First-principles data

When Mg3CdO4 (Pmn21) is calculated with r2SCANh, the heat of formation is -2.44 eV per atom.